Computed values

Crystal, Symmetry, Case, Functional, Remark, Result
180° wall with an (110) wall plane in the polar o-phase (Pca2_1) of ZrO2, -, "a twin that exchanges a and b, by the operation (b,-a,-c)", DFT (PBEsol), not checked against measurements, "difference in polarization between the two sides of the wall, O staying in its cation tetrahedron 108.8 μC/cm²"
"indium zinc oxide (amorphous, 2 In per 1 Zn)", -, "O atom (bonded to 2 In and 2 Zn; 2.43 Å from the defect) at interstitial H (charge +1; as a hydroxyl; nearest metals Zn at 2.4 Å, Zn at 2.5 Å, In at 2.6 Å, In at 2.7 Å and In at 2.9 Å)", r2SCAN meta-GGA, "not checked against measurements; a learned potential made the glass; without the cell's charged background, about 0.2 eV higher per unit of positive charge; with the core hole its sign may differ", "initial-state O 1s binding energy relative to the average for oxygen in the defect-free film -0.22 eV; ΔEB(O 1s, initial state) with respect to the same site in the defect-free cell 0.15 eV"
"free-standing Hf0.5Zr0.5O2 slab (parent phase: tetragonal P42/nmc, orientation: (110), cation layers: 6)", -, "indexed on a 3.6 × 3.6 × 5.2 Å cell, Hf and Zr in alternate planes, with 1 NH3 taken up on each face per 26 Å² cell", HSE06 on r2SCAN+rVV10 geometries, not checked against measurements, "polymorph energy of the bulk from which the slab was cut, measured from the monoclinic (P21/c) bulk 124.8 meV per cation"
8-formula-unit perovskite SrHfO3 cell containing 1 Al and 1 Nb in place of Hf atoms, -, "lowest arrangement found, stress-free, space group P-1, pseudocubic axes a ≤ b ≤ c", DFT (PBEsol), the same calculation in r2SCAN+rVV10 missed its lab check, polar soft-mode frequency ωSM along a 64 1/cm; frequency of the soft mode polarized along b 64 1/cm; soft-mode frequency along the c axis 64 1/cm; ratio of the soft-mode dielectric strength to the ionic permittivity along a 0.17; fraction of the b-axis ionic permittivity due to the soft mode 0.32; fractional soft-mode contribution to ε_ion along c 0.18
"S-adsorbed Al(111) (θ = 14.5 S/nm², initially adsorbate-free surface)", -, "reaction S(g) → S(surface), 0.83 nm² cell", rev-vdW-DF2//r2SCAN+rVV10, "r2SCAN+rVV10 missed its lab check; a rebuilt layer, which a real surface needn't reach", mean ΔE_rxn from zero up to this coverage -5.05 eV
gas-phase dissociative ionization e⁻ + SiMe3Et → SiMe3 + C2H5⁺ + 2 e⁻, -, -, r2SCAN-D4//ωB97X-D3(BJ), not checked against measurements, thermochemical threshold at 0 K 11.69 eV
CH3OH adsorbed on Si-terminated MnP-type RhSi(011) (axes b < a < c), -, -, r2SCAN+rVV10//rev-vdW-DF2, the same calculation in rev-vdW-DF2 missed its lab check, "adsorption energy E_ads (negative = bound) -1.04 eV; formation energy referenced to gas-phase CH4, H2O and H2 0.24 eV"
MeCHO adsorbed on bare α-MoO3(010), -, "coverage 0.77 per nm², reacted: 1 of its C on 1 O, rearranged, and in the adsorbate 1 C-H bond opened and 1 O-H bond formed", ωB97M-V//r2SCAN+rVV10, other products may be lower, "reaction energy for chemisorption from the gas, with reaction at the surface (negative = exothermic) -1.09 eV"
non-crystalline In–Ga–Zn oxide with [In]:[Ga]:[Zn] = 1:3:2, -, "Ga atom (bonded to 4 O; 3.65 Å from the defect) at an O vacancy holding one H (charge +1; as H on metal; the missing O was bonded to 1 In, 1 Ga and 2 Zn; nearest metals Ga at 1.8 Å, Zn at 1.9 Å, In at 2.4 Å, Zn at 2.6 Å and Ga at 3.6 Å)", LAK on r2SCAN geometries, "such values missed their lab check; a learned potential made the glass; the sign means little, as η is near 1", ⁷¹Ga quadrupolar coupling constant C_Q -15.6 MHz
gas-phase electron-impact dissociative ionization e + CHF2CF2 → CHF2⁺ + CF2 + 2e, -, "parent molecule: 1,1,2,2-tetrafluoroethyl radical", PBE0-D3(BJ)//ωB97X-D3(BJ), not checked against measurements, thermochemical threshold at 0 K 11.29 eV
4H-carborundum, P63mc, "Mo(Si) defect, on the 2a site with 4 C neighbours at a mean 1.88 Å", r2SCAN with HSE06 band edges, -, "maximum stable charge state, q_max 2 e; q_min (lowest stable charge state) 0.00 e"
"Ge-doped 4H-SiC (P6₃mc, 3.0×10²¹ cm⁻³, 6.25% of Si sites substituted)", -, "periodic array of neutral dopants, site beside 4 C (hexagonal), at the undoped r2SCAN lattice, site symmetry 3m, no spin-orbit coupling", HSE06 on r2SCAN geometries, "not checked against measurements; another form is close in energy, and other methods may prefer it", "rms electron–impurity matrix element times supercell volume at momentum transfer 1.18 Å⁻¹, 0.00 eV from the band edge 10 eV Å³"
amorphous In-Ga-Zn oxide (In:Ga:Zn = 2:3:1), -, "Ga atom (bonded to 5 O; 3.59 Å from the defect) at an O vacancy holding one H (charge -1; as H on metal; the missing O was bonded to 1 In and 2 Ga; nearest metals Ga at 1.6 Å, Ga at 2.2 Å, In at 2.5 Å, Ga at 2.7 Å and Ga at 3.5 Å)", r2SCAN meta-GGA, "not checked against measurements; a learned potential made the glass; it may ionize in a larger cell; metals trap two of the electrons, and in HSE06 such forms are almost never as stable as charge +1; without the cell's charged background, about 0.2 eV higher per unit of positive charge; with the core hole its sign may differ", "initial-state Ga 1s binding energy relative to the average for gallium in the defect-free film -0.10 eV; ΔEB(Ga 1s, initial state) with respect to the same site in the defect-free cell -0.21 eV"
"aluminum and yttrium co-doped monoclinic HfO2 (P21/c) on 6.25% and 6.25% of cation sites respectively, with 3.12% of O sites vacant for charge compensation", -, "stress-free, one quasi-random Hf28Al2Y2O62 cell", r2SCAN+rVV10, not checked against measurements; the polar phase is strongly distorted, relative energy with respect to the ferroelectric Pca2_1 phase -32.7 meV per formula unit
"indium zinc oxide (amorphous, 1 In per 3 Zn)", -, "O atom (of a hydroxyl; neighbours Zn at 2.04 Å (which has 5 O), Zn at 2.10 Å (4 O), In at 2.32 Å (6 O); H at 0.970 Å; 0.97 Å from the defect) at interstitial H (charge +1; as a hydroxyl; nearest metals Zn at 2.4 Å, Zn at 2.4 Å, Zn at 2.4 Å, In at 2.5 Å and In at 2.7 Å)", r2SCAN meta-GGA, "not checked against measurements; a learned potential made the glass; without the cell's charged background, about 0.2 eV higher per unit of positive charge; with the core hole its sign may differ", "initial-state O 1s binding energy relative to the average for oxygen in the defect-free film 0.78 eV; ΔEB(O 1s, initial state) with respect to the same site in the defect-free cell 1.31 eV"
a-SiO2 surface at a coverage of 4.1 OH/nm², -, "band of the Si-O stretch of OH bonded to Si (mixed with the motion of the slab's own bonds; the lower in wavenumber of 2 such; one mode per cell) at the reacting site before the step O-H* + O-SiMe2(NMe2)* → (O)2SiMe2* + HNMe2 (earlier: SiMe2(NMe2)2 binds at O-H and loses NMe2 as HNMe2), 1.5 nm² cell", DFT (PBEsol), "one small patch, and a learned potential made the glass", mean internuclear distance r of the bonds taking part in the stretch 1.643 Å
Au self-diffusion along the Σ7 (321)[-111] symmetric tilt grain boundary in fcc Au, -, -, RPBE, the same calculation in r2SCAN missed its lab check, activation energy for Au vacancy migration along [-111] 0.16 eV; activation energy for Au vacancy migration along [1-45] 0.35 eV; Au self-interstitial migration energy along [-111] 0.29 eV
amorphous Al3O3N, -, "one Ar atom, at one cell's bottleneck, in a ring of 5 Al, 1 N and 4 O atoms, centred 1.76 Å from the nearest atom of the undisturbed glass, closest contact Ar to O 2.42 Å", PBE0-D3(BJ) on r2SCAN+rVV10 geometries, not checked against measurements; a learned potential made the glass; bonds of the glass change, "permeation energy barrier ΔE_perm (top of the easiest pathway through the glass, with the free gas as zero) 4.88 eV; activation energy for diffusion, from the most stable site to the top of the easiest path through the glass 3.39 eV"
gas-phase dissociative ionization e⁻ + ZrMe2 → ZrMe⁺ + CH3 + 2 e⁻, -, -, r2SCAN-D4//ωB97X-D3(BJ), not checked against measurements; a ground state's spin is unsure, thermochemical threshold at 0 K 9.09 eV
monoclinic hafnium dioxide, P21/c, "Bi(Hf) defect, net spin 0 μB at charge +1 and 1 μB at charge 0", HISS, one charge is never the lowest (negative U); such values missed their lab check, vertical emission energy for radiative electron capture at charge state +1 2.54 eV; vertical photoionization energy for electron emission from charge state 0 5.05 eV
Σ9 (221)[1-10] symmetric tilt grain boundary in bcc W, -, -, DFT (PBEsol), not checked against measurements, work of separation (W_sep) 5.15 J m⁻²
dissociation of cyclo[CH2CH2CH2CHCH]* into cyclo[CH2CH2CHCHCH]* and H* on the Ni-terminated (100) slab of δ-Ni2Si (b < a < c), -, -, RPBE//rev-vdW-DF2, not checked against measurements, "reaction energy relative to isolated adsorbed species, without coadsorbate interactions 0.54 eV"
amorphous Ta2O5 with 4.7×10¹⁴ OH/cm², -, "reaction O-H* + Hf(NMe2)4 → O-Hf(NMe2)3* + HNMe2 (Hf(NMe2)4 = tetrakis(dimethylamido)hafnium) at a full inhibitor layer of acetic acid (bound by AcOH + OH* → C2H3O2* + H2O; 3.9 per nm²), less one molecule per cell,, 1.27 nm² cell, gas at 10 Pa", transition-state theory on optB88-vdW//r2SCAN+rVV10, "not checked against measurements; from a constrained structure, not a true saddle; one patch of a glass that a learned potential made; the separated products may be too high; the slab has a lower form; with estimated vibrations", "log10 of the net rate per site in s⁻¹ at 150 °C, ignoring competing reactions 4.1; log10 of the net rate per site in s⁻¹ at 250 °C, ignoring competing reactions 4.1; log10 of the net rate per site in s⁻¹ at 350 °C, ignoring competing reactions 4.0"
amorphous InGaZnO4 quenched at 270 K/ps, -, "In atom (neighbours O at 2.00, 2.12, 2.13 and 2.18 Å; H at 1.93 Å; nearest metal Ga at 3.08 Å; 1.93 Å from the defect) at an O vacancy holding one H (charge 0; as H on metal; the missing O was bonded to 2 In and 1 Zn; nearest metals In at 1.8 Å, In at 2.0 Å, In at 2.6 Å, Ga at 3.2 Å and Ga at 3.3 Å)", LAK on r2SCAN geometries, a learned potential made the glass; this form is never the stable one in HSE06, s-like net spin within the atom's PAW radius 0.005 electrons; spin-up minus spin-down p occupancy of the atom's PAW sphere 0.008 electrons; l = 2 spin population in the atom's PAW augmentation sphere 0.002 electrons